First-principles data

When a Zn atom (bonded to 3 O; to 4 O without the defect; 2.94 Å from the defect) at interstitial H (charge -1; as a hydroxyl; nearest metals Ga at 2.3 Å, Zn at 2.6 Å, In at 2.8 Å, In at 2.8 Å and Zn at 2.9 Å) in low-density a-InGaZnO4 (ρ = 5.53 g/cm³) is calculated with DFT-r2SCAN (remark: not checked against measurements; a learned potential made the glass; it may ionize in a larger cell; metals trap two of the electrons, and in HSE06 such forms are almost never as stable as charge +1; includes a lasting rearrangement of the glass; without the cell's charged background, about 0.2 eV higher per unit of positive charge; with the core hole its sign may differ), the Zn 1s binding energy shift without final-state effects, relative to the Zn average in the defect-free film is 0.34 eV and the initial-state Zn 1s core-level binding energy shift relative to the same atom in the defect-free structure is 0.39 eV.